Simulation summary

vdW-DF3-opt2 gives SrAg2Te2 in I4/mmm a calculated band gap Eg of 0.46 eV.